Calculated properties

crystal; space group; method; net magnetic moment μ [μB per atom]
CsPbPS4; Pnma; PBEsol; 0.00
lithium palladium aluminum oxide LiPd2AlO6; C2/m; r2SCAN+rVV10; 0.00
strontium lutetium telluride SrLu2Te4; C2/m; r2SCAN+rVV10; 0.00
Mn3FeGeAs; P4mm; r2SCAN; 1.90